DFT results

* MgZn2SSe2 [I-4m2]: HSE03 conduction-band effective mass 0.18 m₀
* CdTiTeO6 [P312]: DFT (PBEsol) conduction-band effective mass 0.43 m₀
* BaTlSb [P6_3mc]: DFT (r2SCAN) conduction-band effective mass 0.29 m₀
* SnS2 (tin disulfide) [R-3m], isolated sheet, 2 monolayers: TASK conduction-band effective mass 0.39 m₀
* SrHOBr [P63mc]: DFT (PBEsol) conduction-band effective mass 0.34 m₀
* Al3As2Sb [Pmn2_1]: DFT (LDA) conduction-band effective mass 0.35 m₀
* Li3AlGa2O6 [Cm]: DFT (PBEsol) conduction-band effective mass 0.34 m₀
* Cs2SO3 [P-3m1]: DFT (PBEsol) conduction-band effective mass 1.06 m₀
* BSe (boron monoselenide) [R3m], isolated sheet, 2 monolayers: PBEsol+D3(BJ) conduction-band effective mass 0.31 m₀
* Pb2ClF5 [I4mm]: DFT (r2SCAN) conduction-band effective mass 0.54 m₀
* Ga2TeSe [Pnma], sheet, 1 layer: DFT (LDA) conduction-band effective mass 0.16 m₀
* NiO2 [P63mc], sheet, 3 layers: rVV10 conduction-band effective mass 0.85 m₀